Simulation summary

Calculations on benzene adsorbed on Si(100)-(2×1), with one OH and one H on each dimer, and every OH on the same side of the row (adsorbed without dissociation, 0.85/nm²) with rev-vdW-DF2//r²SCAN+rVV10 (remark: not checked against measurements) yield an adsorption energy (negative if bound) of -0.37 eV.
With r²SCAN + Boltzmann transport with electron-phonon scattering, we obtain for A15 Mo3Al in Pm-3n (remark: this method missed its lab check) a phonon-limited resistivity at 295 K of 21.3 μΩ cm and an electron mean free path at 295 K, as ρλ over the phonon-limited resistivity of 6.75 nm.
With B2GP-PLYP-D3(BJ)//ωB97X-D3(BJ), we obtain for As(SH)3 → As(SH)2 + SH (gas phase) (remark: not checked against measurements) a bond dissociation energy at 0 K of 2.42 eV.
With transition-state theory on ωB97M-V//r²SCAN+rVV10, we obtain for CF3C2H4SH adsorbed on a-HfO2 (6.7 OH/nm²) (1.19 nm² surface unit cell, gas-phase pressure of 10 Pa) (remark: not checked against measurements; one patch of a glass that a learned potential made) a log10 of the equilibrium fractional coverage by the intact molecule, ignoring reactions (250 °C) of -4.1.